First-principles data

compound  space group  method  remark  energy of mixing ΔE_mix (reference states: SnSi3O8 and SnGe3O8, both in space group Pmmm) [meV per atom]
SnSi2GeO8  Pmmm, orthorhombic  rigid-ion Morse (force field)  doubtful: the cell and its end members may not have kept one structure  22.59